DFT results

Fe1 Zn2 (110) [I4/mmm, #139], 3.6 Å film by GGA-PBEsol → total magnetic moment per atom 0.82 μ_B/atom